Simulation summary

Within r²SCAN, Mg2PtAu (Fm-3m) is found to have a rigidity modulus of 31 GPa and a Young's modulus of elasticity of 84 GPa.